Calculated properties

Ba5LaO6 (C2/m), neutral V_O center (site 1 of 2), 36-atom cell
functional: DFT-r2SCAN
density of states within about 0.4 eV of the Fermi level: 0.272 states/eV per atom

Mg2In9Sn (P4/mmm), Al_Mg center, 1 in 4
functional: DFT-HSE06
density of states within about 0.4 eV of the Fermi level: 0.395 states/eV per atom

La2Ir3RhGe4 (P-4m2), neutral H_i center, 30-atom cell
functional: DFT-HSE06
density of states within about 0.4 eV of the Fermi level: 0.399 states/eV per atom

Si8Ge5Sn3 (Cm), Co_Si center (site 7 of 8), 1 in 16
functional: DFT-PBEsol
remark: doubtful: it relaxed to a cell whose proportions differ from the given one's by over 8%
density of states within about 0.4 eV of the Fermi level: 0.180 states/eV per atom

TiV3C2Ge2 (P3m1)
functional: vdW-DF3-opt1
density of states within about 0.4 eV of the Fermi level: 0.609 states/eV per atom

Mg2Rh3Ge2 (R-3m), neutral Mg-on-Ge antisite, 28-atom cell
functional: r2SCAN-L
density of states within about 0.4 eV of the Fermi level: 0.427 states/eV per atom

Mo4Cr9 (R-3m)
functional: r2SCAN-L
density of states within about 0.4 eV of the Fermi level: 1.193 states/eV per atom

BaAuAl6 (P4/mmm), neutral V_Al center (5-fold site), 32-atom cell
functional: DFT-HSE06
density of states within about 0.4 eV of the Fermi level: 0.240 states/eV per atom

Yb4Rh7As6 (Im-3m), neutral V_Yb center, 34-atom cell
functional: optPBE-vdW
remark: 4f moments left out
density of states within about 0.4 eV of the Fermi level: 0.435 states/eV per atom
largest spin moment on one atom: 0.000 μB

Mg6ZnAl (P-6m2), neutral Al_Zn center, 48-atom cell
functional: SG4
density of states within about 0.4 eV of the Fermi level: 0.395 states/eV per atom

FeCoNi4S8 (I-4m2), neutral Co interstitial, 28-atom cell
functional: DFT-HSE06
density of states within about 0.4 eV of the Fermi level: 0.327 states/eV per atom

VMo2NbS8 (Cm), neutral S_Mo center (site 2 of 2), 24-atom cell
functional: r2SCAN+D3(BJ)
density of states within about 0.4 eV of the Fermi level: 0.392 states/eV per atom

Ta3W3Mo (R3m)
functional: DFT-PBEsol
density of states within about 0.4 eV of the Fermi level: 0.579 states/eV per atom

CaPd3Ge2 (P63/mmc), neutral Pd vacancy (12-fold site), 36-atom cell
functional: DFT-r2SCAN
density of states within about 0.4 eV of the Fermi level: 0.428 states/eV per atom

Ca2Pt4ZnSn3 (P-4m2), neutral V_Ca center, 30-atom cell
functional: BEEF-vdW
density of states within about 0.4 eV of the Fermi level: 0.516 states/eV per atom

TiNbSi2As2 (P4mm), neutral V_As center (next to 4 As, 4 Nb and 1 Ti), 24-atom cell
functional: rev-vdW-DF2
density of states within about 0.4 eV of the Fermi level: 0.417 states/eV per atom